Task: estimate the r2SCAN meta-GGA result for the (112) surface of stannite AZTS.
Answer: surface energy 0.5 J/m²

Q: What does r2SCAN meta-GGA give for monoclinic CoSbAs in P2_1/c, monoclinic?
A: The density is 8.05 g/cm³, the energy above competing phases is -11 meV/atom and the cohesive energy is 3.59 eV/atom.